formula; system; method; result
first transition state in the aqueous cleavage of the Si-Si bond of SiH2(SiH3)-SiH3 (a cluster model of silicon) by HF2⁻ with NH4⁺; "3 further explicit waters, etchant at 1 mol/L, its parts already together, associative path; at this point: Si-F forms and 2 H transfers"; B3LYP-D4/C-PCM; "Si-Si distance (bond to the leaving group) 2.433 Å; magnitude of the imaginary frequency 132 cm-1; Si-F distance (forming bond) 2.034 Å; angle between the forming bond and the bond to the leaving group 177 degrees"
second intermediate in the aqueous cleavage of the Si-Si bond of SiH3-SiH3 (a cluster model of silicon) by F⁻; "3 further explicit waters, etchant at 1 mol/L, associative path; at this point: with the bond broken and a new group on the center"; B3LYP-D4/C-PCM; "Si-Si distance (bond to the leaving group) 3.552 Å; Si-F distance (new bond) 1.648 Å; angle between the new bond and the bond to the leaving group 162 degrees"
third transition state in the aqueous cleavage of the Si-Si bond of SiH(OH)-SiH2 in the ring SiH(OH)(SiH2)3 (a cluster model of amorphous silicon) by HF2⁻; "3 further explicit waters, etchant at 1 mol/L, associative path; at this point: 2 H transfers"; B3LYP-D4/C-PCM; "Si-Si distance (bond to the leaving group) 4.234 Å; magnitude of the imaginary frequency 922 cm-1"
the first intermediate in the aqueous cleavage of the Si-Si bond of Si(SiH3)(OH)2-SiH3 (a cluster model of silicon) by water (helped by ethylenediamine); "3 further explicit waters, etchant at 1 mol/L, associative path; at this point: adduct"; B3LYP-D4/C-PCM; Si-Si distance (bond to the leaving group) 2.514 Å